Within sX-LDA, Co₃IrSb₄P₄ [P1] (remark: doubtful: it includes the strain energy of another functional's geometry) is found to have an enthalpy of mixing ΔH_mix from the P21/c end members IrSbP and CoSbP of 16.70 meV/atom.
Within SCAN, CoIr₃Sb₄P₄ [P1] (remark: doubtful: it includes the strain energy of another functional's geometry) is found to have an enthalpy of mixing ΔH_mix from the P21/c end members IrSbP and CoSbP of 11.59 meV/atom.